## S4 Se1 Te1 Y4 (space group C2/m)
PET-MAD-S 1.6 (machine-learned potential) results
volume per atom: 29.1 Å^3/atom